{"formula": "smithsonite (zinc carbonate)", "xc": "r2SCAN+D4", "formation enthalpy [eV per atom]": -1.61, "experiment": "formation enthalpy = -812.78 kJ/mol, or -1.6848 eV/atom (298.15 K)"}
{"formula": "monoclinic TaCl3 (tantalum trichloride)", "sg": "C2/m", "xc": "PBE0", "formation enthalpy [eV per atom]": -1.34, "experiment": "TaCl3 (phase not stated): formation enthalpy = -130.5 kcal/mol (298 K)"}
{"formula": "monoclinic BiVO2(SeO3)2", "sg": "P21/c", "xc": "HSE06, corrected for spin-orbit coupling", "remark": "it relaxed far from the starting structure", "formation enthalpy [eV per atom]": -1.26}
{"formula": "fluorite-type praseodymium dihydride", "xc": "BEEF-vdW", "formation enthalpy [eV per atom]": -0.57, "experiment": "formation enthalpy = -200 kJ/mol (single crystal, 298 K)"}